DFT results

We ran HSE06 on r2SCAN geometries on a Zn atom (neighbours O at 1.92, 1.95 and 2.02 Å; H at 1.65 Å; nearest metal Zn at 2.99 Å; 1.65 Å from the defect) at an O vacancy holding one H (charge -1; as H on metal; the missing O was bonded to 1 In, 2 Ga and 1 Zn; nearest metals Ga at 1.7 Å, Ga at 1.7 Å, Zn at 1.9 Å, In at 2.6 Å and Ga at 3.2 Å) in a-InGaZnO (In:Ga:Zn = 1:3:6) (remark: such values missed their lab check; a learned potential made the glass; metals trap two of the electrons, and in HSE06 such forms are almost never as stable as charge +1; the sign means little, as η is near 1) and found that its zinc-67 quadrupolar coupling C_Q is 14.1 MHz and its electric field gradient asymmetry parameter is 0.95.